Computed values

* KMnF3, (100)-oriented slab, about 9 Å thick: DFT-LDA (remark: not the ground state) EA 2.77 eV
* InBiTe2 (11-20) (space group R3m), 8.8 Å film: HISS EA 3.58 eV
* CsGaCl3 (010) (space group P-1), 13.3 Å film: PBEsol+D3(BJ) EA 2.08 eV
* HgNO3I (space group Pnma), 2D sheet, 1 layer: HSE06+D3 EA 3.70 eV
* PtSSe (space group R-3m), 2D sheet, 2 layers: MS1 EA 4.79 eV
* RbGdTe4 (100) (space group P4/nbm), 6.8 Å film: DFT (PBEsol) EA 4.03 eV
* Ba3Si2As4 (001) (space group C2/c), 6.5 Å film: HISS+SOC EA 2.58 eV
* ceria (CeO2) (space group Fm-3m), (111) surface, 15.6 Å film: HSEsol EA 3.79 eV [measured: CeO2 (Fm-3m): electron affinity 4 eV (from conduction band minimum versus vacuum)]
* Bi2S2Te (space group R-3m), 2D sheet, 1 layer: HSE06+D3 EA 4.70 eV
* ordered GaP0.6As0.4 (100) (space group Imm2), 7.8 Å film: rSCAN EA 4.07 eV
* Y2LuScO6 (11-20) (space group P-6m2), 3.6 Å film: DFT (PBEsol) EA 2.11 eV
* YSeF (space group P63/mmc), (11-20) surface, 5.9 Å film: HISS EA 3.22 eV
* HgZn4S3Te2 (11-20) (space group R3m), 4.1 Å film: DFT (PBEsol) EA 3.49 eV
* Ga4TeSeS2, Sb_{Se} in a sheet, 1 in 4: MS1 (remark: doubtful) EA 5.16 eV
* ThTlTe2Br (001) (space group P2_1/m), 9.1 Å film: r2SCAN meta-GGA EA 3.89 eV
* Cd3STe2 (11-20) (space group P3m1), 11.1 Å film: HISS EA 3.81 eV
* BaSe3 (001) (space group Cmcm), 14.6 Å film: r2SCAN+D4 EA 3.82 eV
* YO2 (010) (space group C2/m), 3.7 Å film: vdW-DF2 EA 2.63 eV
* MgCdSSe (100) (space group Pmn2_1), 10.4 Å film: r2SCAN meta-GGA EA 3.65 eV
* Rb2CuVS4 (010) (space group Fddd), 6.6 Å film: r2SCAN meta-GGA EA 2.91 eV
* Rb2SbF5 (001) (space group Cmcm), 6.8 Å film: DFT (PBEsol) EA 1.44 eV
* BiCoO3 (space group Pnma), (100) surface, 10.9 Å film: DFT (PBEsol) EA 4.71 eV
* Pb4SnSSe4 (100) (space group I4/m), 14.3 Å film: r2SCAN meta-GGA EA 3.93 eV
* Cs2PbCl6 (10-10) (space group P-3m1), 12.6 Å film: DFT-LDA EA 4.94 eV